Simulation summary

| compound | functional | remark | ΔE for moving the solute from its most stable bulk Au site to the segregation site (negative = downhill) [eV] |
|---|---|---|---|
| Cu diffusion along the Σ5 (310)[001] symmetric tilt grain boundary in fcc Au | RPBE | the same calculation in r2SCAN missed its lab check | -0.18 |